{"formula": "AlB2P3", "sg": "P3m1", "case": "neutral aluminum vacancy (VAl), 24-atom cell", "xc": "DFT (PBE)", "computed ε(lowest unoccupied) − ε(highest occupied) [eV]": 0.000}
{"formula": "BaSr2Ti3O9", "sg": "P-3m1", "case": "neutral oxygen vacancy (VO) (site 2 of 2), 30-atom cell", "xc": "hybrid DFT (HSE06)", "computed ε(lowest unoccupied) − ε(highest occupied) [eV]": 0.000, "total spin magnetic moment of the cell [μ_B]": 1.999, "largest local magnetic moment (spin contribution) [μ_B]": 0.249}
{"formula": "Al5B2P7", "sg": "Cm", "case": "neutral aluminum vacancy (VAl) (site 1 of 3), 28-atom cell", "xc": "PBEsol+D3(BJ)", "computed ε(lowest unoccupied) − ε(highest occupied) [eV]": 0.000}
{"formula": "SnSi3", "sg": "P3m1", "case": "aluminum incorporated on the tin sublattice (AlSn), 1 in 9", "xc": "DFT (PBEsol)", "computed ε(lowest unoccupied) − ε(highest occupied) [eV]": 0.000}
{"formula": "Ga2AlNAs2", "sg": "Pm", "xc": "DFT (r2SCAN)", "computed ε(lowest unoccupied) − ε(highest occupied) [eV]": 0.000}
{"formula": "PbSnSSe", "sg": "R3m", "xc": "SCAN", "computed ε(lowest unoccupied) − ε(highest occupied) [eV]": 0.089}
{"formula": "NaSnSb", "sg": "P6_3mc", "xc": "PBE+D3(BJ)", "remark": "doubtful", "computed ε(lowest unoccupied) − ε(highest occupied) [eV]": 0.000}
{"formula": "In2Ga2AlAs5", "sg": "Cm", "case": "neutral antisite indium on the arsenic sublattice (InAs) (site 2 of 5), 30-atom cell", "xc": "DFT (PBE)", "computed ε(lowest unoccupied) − ε(highest occupied) [eV]": 0.000}
{"formula": "spinel MgCr2S4", "case": "palladium incorporated on the chromium sublattice (PdCr), 25% Pd", "xc": "LAK", "computed ε(lowest unoccupied) − ε(highest occupied) [eV]": 0.000}
{"formula": "CdTiPAs", "sg": "R3m", "case": "neutral titanium vacancy (VTi), under +1% of biaxial strain in the (0001) plane (on the ordered crystal's own axes), 32-atom cell", "xc": "DFT-LDA", "computed ε(lowest unoccupied) − ε(highest occupied) [eV]": 0.000}
{"formula": "Sn3PtS8", "sg": "P-1", "case": "Sb substituting for S (site 1 of 4), 1 in 16", "xc": "HSEsol", "computed ε(lowest unoccupied) − ε(highest occupied) [eV]": 0.000, "largest local magnetic moment (spin contribution) [μ_B]": 0.250}
{"formula": "Ga2TeS", "sg": "P-6m2", "case": "zinc incorporated on the gallium sublattice (ZnGa) (next to 1 Ga and 3 Te), under +1.5% of biaxial strain in the (0001) plane (on the ordered crystal's own axes), 25% Zn", "xc": "PBE+D3(BJ)", "computed ε(lowest unoccupied) − ε(highest occupied) [eV]": 0.000}
{"formula": "GeBiSb3Te7", "sg": "P3m1", "case": "silicon incorporated on the antimony sublattice (SiSb) (site 3 of 3), 1 in 9", "xc": "rev-vdW-DF2", "computed ε(lowest unoccupied) − ε(highest occupied) [eV]": 0.000}
{"formula": "3C-SiC", "sg": "F-43m", "case": "neutral C vacancy, 54-atom cell", "xc": "PBE+D2", "computed ε(lowest unoccupied) − ε(highest occupied) [eV]": 0.000}
{"formula": "Cs2Al2As2O7", "sg": "C2", "case": "nitrogen incorporated on the oxygen sublattice (NO) (site 2 of 3), 1 in 14", "xc": "PBE0@PBE", "computed ε(lowest unoccupied) − ε(highest occupied) [eV]": 3.303, "total spin magnetic moment of the cell [μ_B]": 1, "largest local magnetic moment (spin contribution) [μ_B]": 0.279}
{"formula": "Ge3Si11", "sg": "R3m", "case": "neutral germanium vacancy (VGe) (next to 3 Ge and 1 Si), 42-atom cell", "xc": "DFT (PBEsol)", "computed ε(lowest unoccupied) − ε(highest occupied) [eV]": 0.000}
{"formula": "SiGe", "sg": "P3m1", "case": "P substituting for Si (next to 3 Ge and 1 Si), 1 in 12", "xc": "HSEsol", "computed ε(lowest unoccupied) − ε(highest occupied) [eV]": 0.000}
{"formula": "In3GaP4", "sg": "Cm", "case": "neutral indium vacancy (VIn) (site 1 of 3), 32-atom cell", "xc": "hybrid DFT (HSE06)", "computed ε(lowest unoccupied) − ε(highest occupied) [eV]": 0.000}
{"formula": "half-Heusler LuNiBi", "case": "gold incorporated on the nickel sublattice (AuNi), 12.5% Au", "xc": "DFT (PBEsol)", "computed ε(lowest unoccupied) − ε(highest occupied) [eV]": 0.000}
{"formula": "Ge2Si", "sg": "P3m1", "xc": "DFT-LDA", "computed ε(lowest unoccupied) − ε(highest occupied) [eV]": 0.019}
{"formula": "CdHgTe2", "sg": "R3m", "case": "Cl substituting for Te (next to 3 Cd and 1 Hg), 1 in 14", "xc": "rev-vdW-DF2", "computed ε(lowest unoccupied) − ε(highest occupied) [eV]": 0.000}
{"formula": "Ta2O5", "sg": "Cmmm", "case": "N substituting for O (site 2 of 3), 5% N", "xc": "DFT (PBE)", "computed ε(lowest unoccupied) − ε(highest occupied) [eV]": 0.795}
{"formula": "GeSb2Te4", "sg": "R3m", "case": "neutral Te vacancy (next to 3 Ge), 28-atom cell", "xc": "DFT-LDA", "computed ε(lowest unoccupied) − ε(highest occupied) [eV]": 0.000}
{"formula": "Cd3ZnSe2Te2", "sg": "P3m1", "case": "neutral antisite cadmium on the selenium sublattice (CdSe) (next to 3 Cd and 1 Zn), 32-atom cell", "xc": "HSE06@PBE", "remark": "doubtful", "computed ε(lowest unoccupied) − ε(highest occupied) [eV]": 0.286}
{"formula": "CdZnO2", "sg": "P-4m2", "case": "neutral Zn interstitial, 32-atom cell", "xc": "DFT-LDA", "computed ε(lowest unoccupied) − ε(highest occupied) [eV]": 0.000}
{"formula": "Hf2Te3S3", "case": "ultrathin sheet, under +1% of biaxial strain in its plane", "xc": "r²SCAN+D3(BJ)-ATM", "computed ε(lowest unoccupied) − ε(highest occupied) [eV]": 0.000}
{"formula": "SnPtS3Se", "sg": "Pm", "case": "vanadium incorporated on the tin sublattice, 1 in 4", "xc": "DFT-LDA", "computed ε(lowest unoccupied) − ε(highest occupied) [eV]": 0.000}
{"formula": "ZrTiO4", "sg": "Pmc2_1", "case": "neutral titanium vacancy (VTi), 24-atom cell", "xc": "hybrid DFT (HSE06)", "computed ε(lowest unoccupied) − ε(highest occupied) [eV]": 2.026, "total spin magnetic moment of the cell [μ_B]": 2, "largest local magnetic moment (spin contribution) [μ_B]": 0.933}
{"formula": "wurtzite AlP", "sg": "P6_3mc", "case": "neutral native phosphorus interstitial (P_{i}), 36-atom cell", "xc": "DFT-LDA", "computed ε(lowest unoccupied) − ε(highest occupied) [eV]": 0.000}
{"formula": "Ag2O", "sg": "P4_2/nnm", "case": "under -0.8% of biaxial strain in the (001) plane", "xc": "DFT (PBE)", "computed ε(lowest unoccupied) − ε(highest occupied) [eV]": 0.032}
{"formula": "Ga4AlSb5", "sg": "Cm", "case": "neutral Sb vacancy (site 5 of 5), 30-atom cell", "xc": "DFT (PBE)", "remark": "doubtful: the moment doesn't fit the electron count, so bands are partly filled on this k-mesh", "computed ε(lowest unoccupied) − ε(highest occupied) [eV]": 0.000}
{"formula": "β-HgS", "sg": "F-43m", "case": "Li substituting for Hg, 1 in 16", "xc": "DFT (PBEsol)", "computed ε(lowest unoccupied) − ε(highest occupied) [eV]": 0.000}